amorphous SiO2 with 4.1 OH per nm², surface O atom (bonded to Si, and to Hf of the adsorbate; 0.4 Å below the adsorbate-free surface's top heavy atom; one of 2 alike) beside the adsorbed product of the step (O)2Hf(NEtMe)2* + H2O → (O)2Hf(NEtMe)(OH)* + HNEtMe (earlier: Hf(NEtMe)4 binds at O-H and loses NEtMe as HNEtMe, then the grafted group loses NEtMe as HNEtMe to another O-H), coverage 0.69 per nm² / r²SCAN+rVV10 (remark: one small patch, and a learned potential made the glass; the surface is metastable, as it has a lower form; the product may have lower forms) / bond length O-Si 1.60 Å / bond length O-Hf (to the adsorbate) 2.00 Å